Simulation summary

Compound  Space group  Method  Largest on-site spin moment [Bohr magnetons]
MnLa4O7  P6_3mc  PBE+U  4.500